Formula; Symmetry; System; Method; Result
InK6P2; I4/mcm; -; r²SCAN+rVV10; "ratio of the second-greatest to the greatest of the three principal plasma energies 0.61; share of sunlight that a flat surface absorbs 74 %; transmittance of daylight through a film 200 nm thick 3 %; plasmonic quality −ε1/ε2 at 555 nm 0.00; reflectance at 555 nm 13 %; contrast of the reflectance between polarisations at 555 nm 3 points"
Sc2Si3; Fdd2; (100) surface; r2SCAN; work function 3.60 eV
α-Mg3Sb2; -; -; r²SCAN+rVV10; lattice thermal conductivity in its best direction at 300 K by the Boltzmann equation in r2SCAN 1.57 W/(m K)
Bi2TeS2; R3m; -; Boltzmann equation in r²SCAN+rVV10; "share of the lattice thermal conductivity that is tunnelling between modes at 300 K by the Boltzmann equation in r2SCAN 10.00 %; ratio of the best direction's lattice thermal conductivity to the worst's at 300 K by the Boltzmann equation in r2SCAN 2.57; lattice thermal conductivity in its worst direction at 300 K by the Boltzmann equation in r2SCAN 0.82 W/(m K); mean width of the phonons, as a share of their frequency, at 300 K by the Boltzmann equation in r2SCAN 4.60 %; mean lattice thermal conductivity in r2SCAN with dispersion forces at 300 K 1.7 W/(m K)"
V4IrCr3Ca8O24; P-1; -; r²SCAN+U; "shear modulus 100 GPa; Young's modulus 256 GPa"
Al6Ga6Nd4Li; Im-3m; -; a learned potential, Reuss's bound at 300 K, on a structure that the potential relaxed and DFT didn't; Reuss bulk modulus at 300 K by a learned potential 64.5 GPa
Mo4Ge3Si; R3; -; r2SCAN; net moment 0.00 μB/atom
BiLa6Ca3P2S6; R-3; -; r2SCAN; energy of formation -2.14 eV/atom
AuAg6Li(112) surface; P4/mmm; -; r2SCAN; work function 4.29 eV
Ti5Pt3; P63/mcm; -; r2SCAN; net moment 0.00 μB/atom
MoZr2; P-3m1; -; r²SCAN+D4; "density 7.78 g/cm³; energy above competing phases 127 meV/atom; states at Fermi level 0.92 per eV per atom"
LaSiSb; Cmcm; spin-orbit: if heavy; the Boltzmann equation for a metal (r²SCAN, scaled by Ziman's formula, with PBEsol's spin-orbit correction); phonon-limited resistivity at 77 K by Ziman's formula in r2SCAN, with any correction for spin-orbit coupling 3.54 μΩ cm